Within collision theory for hard spheres 5 Å across, the abstraction ReCl$_{5}$(g) + SiCl$_{3}$(g) → ReCl$_{4}$(g) + SiCl$_{4}$(g) (remark: not checked against measurements; no saddle was found, and the real rate may be far lower; one step's saddle wasn't found in DFT) is found to have a log10 of an upper bound on the rate constant in cm³ molecule⁻¹ s⁻¹ (100 °C, high-pressure limit) of -9.7, a log10 of an upper bound on the rate constant in cm³ molecule⁻¹ s⁻¹ (200 °C, high-pressure limit) of -9.6, a log10 of an upper bound on the rate constant in cm³ molecule⁻¹ s⁻¹ (300 °C, high-pressure limit) of -9.6 and a log10 of an upper bound on the rate constant in cm³ molecule⁻¹ s⁻¹ (400 °C, high-pressure limit) of -9.5.

Within collision-limit rate theory on ωB97M-V//ωB97X-D3(BJ), HfH$_{2}$F$_{2}$ + AlH$_{3}$ → HfH$_{3}$F + AlH$_{2}$F (gas-phase ligand exchange) (remark: not checked against measurements; no saddle was found, and the real rate may be far lower; the pair may be trapped as a complex) is found to have a log10 of an upper bound on the rate constant in cm³ molecule⁻¹ s⁻¹ (100 °C, high-pressure limit) of -16.6, a log10 of an upper bound on the rate constant in cm³ molecule⁻¹ s⁻¹ (200 °C, high-pressure limit) of -14.9, a log10 of an upper bound on the rate constant in cm³ molecule⁻¹ s⁻¹ (300 °C, high-pressure limit) of -13.9 and a log10 of an upper bound on the rate constant in cm³ molecule⁻¹ s⁻¹ (400 °C, high-pressure limit) of -13.1.

the gas-phase protolysis Cu(dmap)2 + HCOOH → Cu(HCOO)(dmap) + Hdmap (Hdmap: 1-dimethylamino-2-propanol, dmap: 1-dimethylamino-2-propoxide) was studied in collision-limit rate theory on PW6B95-D3(BJ)//ωB97X-D3(BJ) (remark: the same calculation in ωB97M-V missed its lab check on rates; no saddle was found, and the real rate may be far lower), where its log10 of an upper bound on the rate constant in cm³ molecule⁻¹ s⁻¹ (100 °C, high-pressure limit) equals -9.5, its log10 of an upper bound on the rate constant in cm³ molecule⁻¹ s⁻¹ (200 °C, high-pressure limit) equals -9.4, its log10 of an upper bound on the rate constant in cm³ molecule⁻¹ s⁻¹ (300 °C, high-pressure limit) equals -9.4 and its log10 of an upper bound on the rate constant in cm³ molecule⁻¹ s⁻¹ (400 °C, high-pressure limit) equals -9.3.

Within collision-limit rate theory on r²SCAN-D4//ωB97X-D3(BJ), the homogeneous gas-phase protolytic reaction between Ti(CH$_{3}$O)$_{3}$Br and CH$_{3}$OH producing Ti(CH$_{3}$O)$_{4}$ and HBr (remark: the same calculation in ωB97M-V missed its lab check on rates; no saddle was found, and the real rate may be far lower; a second search found a slower path, over a saddle) is found to have a log10 of an upper bound on the rate constant in cm³ molecule⁻¹ s⁻¹ (100 °C, high-pressure limit) of -15.0, a log10 of an upper bound on the rate constant in cm³ molecule⁻¹ s⁻¹ (200 °C, high-pressure limit) of -14.0, a log10 of an upper bound on the rate constant in cm³ molecule⁻¹ s⁻¹ (300 °C, high-pressure limit) of -13.3 and a log10 of an upper bound on the rate constant in cm³ molecule⁻¹ s⁻¹ (400 °C, high-pressure limit) of -12.8.